DFT results

crystal; space group; method; mean Bader basin volume (Ni) [Å³]; mean Bader basin volume (Ti) [Å³]; mean Bader basin volume (S) [Å³]
NiTi4S8; C2/m; r²SCAN; 10.3; 8.8; 23.0